At the DFT-r2SCAN level, Zn_{Al} (site 1 of 2) in ordered RhIn0.2Al0.8 [P4/mmm, No. 123] (substitution level 1/16) shows a cell length a of 2.974 Å, a unit-cell parameter c of 15.68 Å, an average of the 8 shortest interatomic distances from the doping site of 2.590 Å and a relative variation of the volume per atom of -0.056 %.

At the DFT-r2SCAN level, SrMg2PtSi [I4mm, No. 107] shows a cell length a of 4.457 Å, a unit-cell parameter c of 11.15 Å, a D_calc of 5.387 g cm⁻³, a mean nearest-neighbour (NN) spacing of 2.706 Å and a closest atom–atom distance of 2.372 Å.

At the DFT-r2SCAN level, substitutional vanadium on the Zn site in ZnTe [F-43m, No. 216] (6.25% V substitution) shows a cell length a of 6.128 Å, an average of the 4 shortest interatomic distances from the doping site of 2.706 Å and a relative variation of the volume per atom of 0.677 %.

According to DFT-r2SCAN, Sc substituting for Ta (site 1 of 3) in Hf3Ta4NbC8 [P2/m] (1 in 8) has a cell length a of 6.416 Å, a lattice constant b of 3.203 Å, a unit-cell parameter c of 9.069 Å, an average of the 6 shortest interatomic distances from the doping site of 2.277 Å and a relative variation of the volume per atom of 0.550 %.

According to DFT-r2SCAN, Y2RuNi3P4 [P-4m2, No. 115] has a cell length a of 3.974 Å and a unit-cell parameter c of 9.193 Å.

At the DFT-r2SCAN level, S substituting for Se (site 3 of 3) in Ti5Se8 [C2/m] (1 in 16) shows a cell length a of 12.00 Å, a lattice constant b of 7.199 Å, a unit-cell parameter c of 8.620 Å, an average of the 4 shortest interatomic distances from the doping site of 2.478 Å and a relative variation of the volume per atom of -0.939 %.

At the DFT-r2SCAN level, In_{Al} in ordered Ga0.75Al0.25Sb [Pm, No. 6] (substitution level 1/4) shows a cell length a of 7.170 Å, a lattice constant b of 4.344 Å, a unit-cell parameter c of 7.529 Å, an average of the 4 shortest interatomic distances from the doping site of 2.797 Å and a relative variation of the volume per atom of 1.139 %.

At the r2SCAN+D3(BJ) level, Sb_{Nb} in NbW2S3Se3 [P3m1, No. 156] (substitution level 1/4) shows a cell length a of 3.305 Å, a unit-cell parameter c of 19.02 Å, an average of the 6 shortest interatomic distances from the doping site of 2.653 Å and a relative variation of the volume per atom of 1.974 %.